Computed values

r2SCAN+rVV10 run on K₃Cr₂P₃S₁₂ in P2₁/c, monoclinic finished: spin moment of Cr = 2.72 μB